When [Mn(SO4)(H2O)5]⁺ dissolved in water (octahedral, quintet, ligand bound by 1 sulfuryl O; ligand, in any protonation state: sulfate) is calculated with ωB97M-V/SMD//B3LYP-D4 with no outer waters, the IAO charge on Mn is 1.73 e, the SO4 ligand charge (IAO) is -1.39 e, the mean IAO partial charge on the H₂O ligands is 0.13 e, the highest IAO charge on any H atom is 0.460 e and the Mn atomic spin density is 3.86.
When the aqueous [Mn(C4H3O6)(H2O)3]⁻ ion (octahedral, sextet, ligand bound by 1 alcohol O and 2 carboxyl O, protonated at alcohol O; ligand, in any protonation state: L-tartrate) is calculated with ωB97M-V/SMD//B3LYP-D4 with no outer waters, the IAO charge on Mn is 1.42 e, the ligand IAO charge, L-tartrate is -2.64 e, the mean IAO partial charge on the H₂O ligands is 0.07 e, the highest IAO charge on any H atom is 0.430 e and the Mn atomic spin density is 4.78.
We ran ωB97M-V/SMD//B3LYP-D4 with no outer waters on aqueous [Mn(SO4)2(H2O)4]²⁻ (octahedral, sextet, ligand bound by 2 sulfuryl O; ligand, in any protonation state: sulfate) and found that its IAO charge on Mn is 1.44 e, its average net charge per SO4 ligand from IAO population analysis is -1.71 e, its mean IAO partial charge on the H₂O ligands is -0.01 e, its highest IAO charge on any H atom is 0.420 e and its Mn atomic spin density is 4.79.